First-principles data

## Al2 Co6 Mg3 Si1 (Immm)
WC results
remark: doubtful: it includes the strain energy of another functional's geometry
enthalpy of mixing ΔH_mix from the Fm-3m end members Co2MgSi and Co2MgAl: -19.93 meV per atom